Calculated properties

formula	symmetry	case	theory	remark	result	lab value
tetragonal AgCuSn	I4mm, #107	pressurized to 16 GPa	PBE+rVV10L	-	electronic density of states near the Fermi level (within about 0.2 eV) 0.246 states/eV per atom; average vF 10.90 10⁵ m/s	-
cubic elpasolite Rb2KVF6	-	-	PBE	-	electronic density of states near the Fermi level (within about 0.2 eV) 0.757 states/eV per atom; spin polarization around the Fermi energy 100 %; maximum local spin moment 2.048 μB	-
cubic ordered Si0.5Sn0.5	Fm-3m, #225	-	PBEsol	-	electronic density of states near the Fermi level (within about 0.2 eV) 0.532 states/eV per atom; average vF 13.00 10⁵ m/s	-
orthorhombic PtPdSi2	Pmc21, #26	+3% equibiaxial strain in (001)	r2SCAN	-	electronic density of states near the Fermi level (within about 0.2 eV) 0.255 states/eV per atom	-
NbMoS4	-	sheet	PW91	-	electronic density of states near the Fermi level (within about 0.2 eV) 0.487 states/eV per atom	-
SnGeSi	P3m1	-	PBEsol	doubtful	electronic density of states near the Fermi level (within about 0.2 eV) 0.068 states/eV per atom	-
Zr2P3I3	Pm	-	RPBE	-	electronic density of states near the Fermi level (within about 0.2 eV) 0.206 states/eV per atom	-
tetragonal WAs	I41md, #109	-	PBE	-	electronic density of states near the Fermi level (within about 0.2 eV) 0.616 states/eV per atom; average vF 4.194 10⁵ m/s	-
MnFeGe2	P21	-0.8% uniaxial strain along [100]	PBE	-	electronic density of states near the Fermi level (within about 0.2 eV) 0.702 states/eV per atom; spin polarization around the Fermi energy -64.38 %; maximum local spin moment 1.969 μB; ΔE vs. the undeformed cell 0.548 meV/atom; uniaxial stress (tension positive) -1.726 GPa	-
trigonal CuGaSSe	P3m1, #156	-	PBE	-	electronic density of states near the Fermi level (within about 0.2 eV) 0.260 states/eV per atom; average vF 2.390 10⁵ m/s	-
orthorhombic Ni2GaBi	Pmn21, #31	-0.75% uniaxial deformation along [001]	PBEsol	-	electronic density of states near the Fermi level (within about 0.2 eV) 0.612 states/eV per atom	-
cubic perovskite SRO	-	-	WC	-	electronic density of states near the Fermi level (within about 0.2 eV) 0.590 states/eV per atom; spin polarization around the Fermi energy 7.14 %; maximum local spin moment 0.863 μB	SrRuO3 (perovskite, Pnma): ordered moment = 1.4 μB (for Ru, neutron diffraction)